Calculated properties

At the DFT-PBE level, In<sub>3</sub>YN<sub>4</sub> [Cmmm] (remark: doubtful) shows a Hill-averaged shear modulus G<sub>H</sub> of 82.27 GPa, a Young's modulus E in the Hill approximation of 209.9 GPa, a Poisson's ratio (Hill) of 0.276, a polycrystalline longitudinal sound velocity of 5.936 km s⁻¹, a shear sound speed (polycrystalline) of 3.304 km s⁻¹ and a Debye temperature Θ<sub>D</sub> from the average sound velocity of 460.3 K.
According to PET-OMat-S (machine-learned potential), HfTi<sub>2</sub>CN<sub>2</sub> [Imm2] has a Hill-averaged shear modulus G<sub>H</sub> of 162.5 GPa and a Young's modulus E in the Hill approximation of 400.9 GPa.
According to MACE-MPA-0 (machine-learned potential), ZrHfCo<sub>4</sub>Si<sub>4</sub> [Cmmm] has a Hill-averaged shear modulus G<sub>H</sub> of 100.9 GPa, a Young's modulus E in the Hill approximation of 257.1 GPa, a Poisson's ratio (Hill) of 0.273, a polycrystalline longitudinal sound velocity of 6.534 km s⁻¹, a shear sound speed (polycrystalline) of 3.649 km s⁻¹ and a Debye temperature Θ<sub>D</sub> from the average sound velocity of 507.5 K.
According to MACE-MPA-0+D3(BJ) (machine-learned potential), Bi<sub>4</sub>PO<sub>4</sub>Cl [C2/m] has a Hill-averaged shear modulus G<sub>H</sub> of 23.62 GPa and a Young's modulus E in the Hill approximation of 62.26 GPa.